First-principles data

crystal; method; new Nb–H bond length in the first product [Å]; Mayer bond order (MBO) of the newly formed Nb–H bond in the first product; first product's Hirshfeld charge on niobium [e]; Si-F distance (new bond, second product) [Å]; Mayer's bond order for the new silicon-fluorine bond in the second-listed product; Hirshfeld charge at the Si center of the second product [e]
the gas-phase ligand exchange NbHF4 + SiH4 → NbH2F3 + SiH3F; ωB97X-D3(BJ); 1.73; 0.98; 0.95; 1.61; 1.06; 0.43